Task: estimate the optB88-vdW result for neutral interstitial H in YPd$_{6}$Al (P4/mmm) (simulation box of 32 atoms).
Answer: electronic density of states near the Fermi level (within about 0.4 eV) 0.574 states/eV per atom

Q: What does DFT (PBEsol) give for Zn-kapellasite (H$_{6}$Cu$_{3}$ZnO$_{6}$Cl$_{2}$) (remark: doubtful)?
A: The theoretical largest spacing between adjacent energy levels near the Fermi level is 1.281 eV.

Q: What does DFT (r2SCAN) give for a (100)-oriented surface of MnFe$_{2}$Ni$_{3}$ (C2/m) (11.1 Å thin film)?
A: The electronic density of states near the Fermi level (within about 0.2 eV) is 0.854 states/eV per atom, the spin polarization ratio near the Fermi energy is -65.29 % and the maximum atom-resolved spin moment is 3.694 Bohr magnetons.

Q: What does hybrid DFT (HSE06) give for the (010) surface of CuAl2Se3I (Cm) (3.9 Å film)?
A: The theoretical E$_{g}$ is 3.15 eV.

Q: What does PET-OMat-S (machine-learned potential) give for substitutional phosphorus on the sulfur site (P_S) in Ga2 S1 Se1 Te1 (Cm, No. 8) (sublattice concentration 1/6)?
A: The energy of substitution is 1.12 eV.

Q: What does rVV10 give for a two-dimensional (2D) nanosheet of RhPoBr (C2/m) (1-layer)?
A: The E$_{vac}$ − E$_{VBM}$ is 5.23 eV.

Q: What does v2-sregTM give for ordered In$_{0.6}$Ga$_{0.4}$Te (I4/mmm)?
A: The electronic density of states near the Fermi level (within about 0.2 eV) is 0.429 states/eV per atom.

Task: estimate the DFT (LDA) result for a neutral Zr-on-Hf antisite (site 1 of 2) in Hf2ZrTiS8 (P3m1) (36-atom cell, from the pure elements) (remark: doubtful: it includes the strain energy of another functional's geometry).
Answer: formation energy 0.00 eV

Q: What does PET-OMat-S (machine-learned potential) give for a (001)-oriented surface of LaNiAu$_{2}$ (Cmcm) (15.0 Å thin film)?
A: The E$_{surf}$ is 1.04 J m⁻².

Q: What does DFT (LDA) give for a (001) film of Pt5Ni4 (about 8 Å thick ({210} on the underlying cubic axes), with Cu for the outermost Ni)?
A: The work function is 5.06 eV.

Task: estimate the DFT (LDA) result for a (11$\bar{2}$0)-oriented surface of ordered In$_{0.2}$Ga$_{0.2}$Al$_{0.6}$Sb (R3m) (4.4 Å thin film).
Answer: theoretical min. direct gap 1.498 eV

Task: estimate the hybrid DFT (HSE06) result for a neutral Ca vacancy in CaCuAs (P-6m2) (24-atom cell, from the pure elements) (remark: doubtful: it includes the strain energy of another functional's geometry).
Answer: formation energy 3.58 eV

Q: What does WC give for a (100)-oriented surface of Ti$_{5}$In$_{2}$Sb (I4/mmm) (4.1 Å thin film)?
A: The work function is 3.74 eV.

Q: What does MACE-MPA-0 (machine-learned potential) give for Co5Pd3 (R3m)?
A: The min. optical phonon freq. at Γ (imag. as negative) is 43.79 1/cm.

Task: estimate the WC result for a (110)-oriented surface of Hf$_{3}$Zn$_{2}$ (P4/mmm) (6.8 Å thin film).
Answer: work function 3.67 eV

Task: estimate the optPBE-vdW result for a (110)-oriented surface of ScTiCo$_{2}$ (Fm$\bar{3}$m) (8.5 Å thin film) (remark: doubtful: it includes the strain energy of another functional's geometry).
Answer: E$_{surf}$ 1.67 J m⁻²

Q: What does DFT (PBEsol) give for a (110)-cut slab of YPd$_{2}$Sn (thickness ≈ 7 Å, Rh substituted for the outermost Pd)?
A: The mean nearest-neighbor separation is 2.758 Å, the thickness between the outermost atoms is 4.969 Å and the distance from a substituted site to the nearest host atom in the film is 2.639 Å.

Q: What does hybrid DFT (HSE06) give for the neutral Te vacancy (site 7 of 10) in Pd<sub>3</sub>VHfTe<sub>10</sub> (P1, triclinic) (30-atom host supercell)?
A: The electronic density of states near the Fermi level (within about 0.4 eV) is 0.298 states/eV per atom, the spin polarization ratio near the Fermi energy is 9.01 %, the total spin moment m$_{s}$ of the cell is 2.927 Bohr magnetons and the maximum atom-resolved spin moment is 1.930 Bohr magnetons.

Task: estimate the DFT (PBEsol) result for In incorporated on the Mn sublattice in MgMnHfSe$_{4}$ (Imma) (1 out of 4) (remark: doubtful: the moment doesn't fit the electron count, so bands are partly filled on this k-mesh).
Answer: electronic density of states near the Fermi level (within about 0.4 eV) 0.235 states/eV per atom, spin polarization ratio near the Fermi energy 3.84 %, total spin moment m$_{s}$ of the cell 4.954 Bohr magnetons and maximum atom-resolved spin moment 4.253 Bohr magnetons

Q: What does HSEsol give for a neutral Cu self-interstitial in La$_{2}$Ir$_{4}$CuGa$_{3}$ (P$\bar{4}$m2) (simulation box of 30 atoms)?
A: The electronic density of states near the Fermi level (within about 0.4 eV) is 0.308 states/eV per atom.

Q: What does DFT (r2SCAN) give for Mo substituting for Ti in Heusler TiPd2Al (Fm-3m) (1 in 8)?
A: The a-axis length is 6.211 Å, the average distance from the dopant site to its 8 nearest neighbors is 2.761 Å and the ΔV$_{atom}$/V$_{atom}$ is 0.023 %.

Q: What does DFT (PBEsol) give for Zr incorporated on the Hf sublattice in HfRhCuAl (F$\bar{4}$3m) (1 out of 8)?
A: The energy of substitution is 0.01 eV.

Q: What does DFT (PBEsol) give for C incorporated on the O sublattice in scheelite LuVO$_{4}$ (1 out of 16) (remark: doubtful: differences from other cells or methods may come from unequal k-meshes, smearings or other settings)?
A: The maximum atom-resolved spin moment is 0.797 Bohr magnetons.

Task: estimate the hybrid DFT (HSE06) result for a (010)-oriented surface of SrCa$_{5}$O$_{6}$ (C2/m) (5.1 Å thin film).
Answer: theoretical E$_{g}$ 2.38 eV